Simulation summary

formula; space group; theory; mixing energy relative to SiS2 and SiSe2 in the I-42d structure [meV per atom]
SiSeS; I212121; PET-OMat-S (machine-learned potential); 6.530